Computed values

MACE-MPA-0 (machine-learned potential) run on MnNiAg2 (space group P4/mmm) finished: ΔH_f = 0.26 eV per atom
DFT (PBE) run on Ba3Zr2S7 (space group I4/mmm), -2.4% biaxial strain in the (001) plane (remark: doubtful) finished: direction-averaged hole mass m_h (harmonic mean) = 0.761 m₀
SevenNet-0+D3(BJ) (machine-learned potential) run on Sr₂InTaO₆ (space group P4/mmm, No. 123) finished: B_0 = 152 GPa
DFT-LDA run on ZrS2, sheet, -1% biaxial strain in its plane finished: strain-induced change in total energy = 2.404 meV per atom, average in-plane stress (tensile positive) = -1.051 N/m